DFT results

YTh3P8 (space group Pm) by DFT (PBEsol) => formation energy -1.09 eV/atom